Simulation summary

Formula, Case, Functional, Remark, Nuclear quadrupole coupling constant C_Q of ¹⁷O [MHz], Quadrupolar asymmetry parameter ηQ
amorphous InGaZnO4 (cooled at 3 K/ps), "O atom (bonded to 3 In and 1 Ga; 2.82 Å from the defect) at an O vacancy (charge 0; the missing O was bonded to 3 In and 1 Zn; nearest metals Zn at 1.7 Å, In at 1.8 Å, In at 2.6 Å, In at 3.1 Å and In at 3.3 Å)", r²SCAN, such values missed their lab check; a learned potential made the glass, -3.66, 0.04